At the r²SCAN+rVV10 level, rhombohedral At1 Br3 Ca2 in R-3m shows a mean Bader charge (Ca) of 1.54 e, a mean Bader charge (At) of -0.70 e and a mean Bader charge (Br) of -0.79 e.